formula	case	theory	remark	result
unsupported 2-cation-layer (010) slab cleaved from ferroelectric o-Hf0.5Zr0.5O2 (Pca21)	[001] polar axis, Hf and Zr on alternating atomic planes, H2O adsorbed on both surfaces at 2 per 27 Å² each	r2SCAN+rVV10	the same calculation in HSE06 missed its lab check; sensitive to the arrangement of H; the k-mesh can miss a band edge	ionisation potential from the bulk valence band maximum averaged over the two faces 7.01 eV
isolated slab with 6 metal-atom layers built from bulk P42/nmc HfO2 in the (001) orientation	indexed with a = 3.6 Å, b = 3.6 Å, c = 5.2 Å, 1 × (O → NH) per 25 Å² on each surface	HSE06 on r2SCAN+rVV10 geometries	not checked against measurements; it may have no barrier to the lower form; sensitive to the arrangement of H; only metastable; the k-mesh can miss a band edge	ionisation energy (mean of both faces) 6.39 eV; electron affinity averaged over both surfaces 2.08 eV; calculated bandgap energy (counting any surface states) 4.31 eV